At the r2SCAN+U shifted to the HSE06 gap level, orthorhombic dysprosium cobaltite [Pnma, no. 62] shows an index of refraction along a at a wavelength of 589 nm of 2.51, a refractive index along the b axis at 589 nm of 2.45 and a refractive index along the c axis at 589 nm of 2.46.
According to r2SCAN+rVV10 shifted to the HSE06 gap, hexagonal Mo3Te4Se2 [P-6m2, no. 187] has a refractive index for 589 nm light polarised normal to the c axis of 5.34 and a refractive index along the c axis at 589 nm of 3.82.